Simulation summary

According to GFN1-xTB (tight binding), SnSiGe2 [P3m1] (+3% uniaxial strain along [1-100]) has an energy relative to the unstrained cell of 5.298 meV/atom and a uniaxial stress, positive in tension of 2.227 GPa.

According to PBE, W5Mo [Cmmm] has a volume of 16 Å³/atom.

According to PBEsol, monoclinic Li6SbAsO8 [#3] has a lattice constant a of 5.006 Å, a lattice constant b of 5.949 Å, a lattice constant c of 5.082 Å, a density of 4.255 g/cm³, a mean distance to the nearest neighbour of 1.938 Å and a β of the conventional cell of 109.2 °.

At the GW (G0W0@PBEsol) level, GaScN2 [P3m1] shows a calculated band gap of 3.1 eV.

At the PET-OMAD-S (machine-learned potential) level, PbGe7 [P3m1] shows a bulk modulus of 55 GPa.

At the PBE level, orthorhombic GaLiAsCl [#24] shows a transverse speed of sound in a polycrystal of 1.861 km/s and an elastic Debye temperature of 216.1 K.

According to LDA, rhombohedral SnSi6C7 [#160] has a mean electron mass of 0.40 m_e.

At the PBE level, zinc-blende GaAs [F-43m] (+2% biaxial strain in the (110) plane, other dimensions held) (remark: doubtful: it includes the strain energy of another functional's geometry) shows an energy relative to the unstrained cell of -7.181 meV/atom.